Computed values

- Lu2Mg3Pb3(10-12) surface [P63/mcm]: r²SCAN specific surface energy 0.67 J/m²
- Li7Ag32AuF40(001) surface [P4]: r²SCAN (remark: may be polar) specific surface energy 0.36 J/m²
- TiTaN3 [R3c], (11-20) surface: r²SCAN specific surface energy 1.69 J/m²
- Sr2Th3Si3C(10-10) surface [P63/mcm]: r²SCAN specific surface energy 0.97 J/m²